Calculated properties

amorphous ternary oxide containing gallium and zinc in a mole ratio of 1 to 1, Ga atom (neighbours O at 1.83, 1.88 and 1.90 Å; H at 1.56 Å; nearest metal Zn at 3.03 Å; 1.56 Å from the defect) at interstitial H (charge -1; as H on metal; nearest metals Ga at 1.6 Å, Zn at 2.1 Å, Ga at 2.9 Å, Zn at 3.0 Å and Zn at 3.3 Å) by r2SCAN meta-GGA (remark: such values missed their lab check; a learned potential made the glass; usually not the lowest form at this charge) -> ⁷¹Ga C_Q -20.8 MHz, electric-field-gradient (EFG) asymmetry η 0.38
NbAl3 (space group I4/mmm), D022 structure, in biaxial tension in (001), equal strains in the plane, free along its normal by r2SCAN meta-GGA -> εzz at εxx = εyy = 12% -5.2 %, εzz at εxx = εyy = 14% -7.0 %, εzz at εxx = εyy = 16% -10.0 %
activated complex through which InHF2 and SiH4 exchange ligands in the gas phase to form InH2F and SiH3F, singlet path by ωB97X-D3(BJ) -> breaking In–F bond length 2.14 Å, Mayer bond order of the breaking In–F bond 0.34, breaking Si–H bond length 1.71 Å, Mayer bond order of the breaking Si–H bond 0.52, length of the developing indium–hydrogen bond 1.85 Å, BO_Mayer(In–H) of the forming bond 0.43
bixbyite In2O3, Zn_In defect, on the In site with 6 O neighbours at a mean 2.19 Å, net spin 1 μB at charge 0 and 0 μB at charge -1, in a metastable form at charge 0 by HISS (remark: the same atoms are lower as another defect; this method missed its lab check) -> (0/-) CTL above the VBM 1.24 eV, (0/-) CTL below the CBM 2.31 eV